DFT results

Crystal  Theory  Remark  Energy barrier for the surface reaction from the adsorbed initial state [eV]  Saddle-point energy with respect to the gaseous reactant [eV]
bond-breaking step that turns adsorbed SiH$_3$CH$_3$ into adsorbed SiH$_2$CH$_3$ plus hydrogen adatom on Co/Si-terminated CoSi(100)  rev-vdW-DF2  this method missed its lab check; it probably has a faster way to split  0.20  -1.01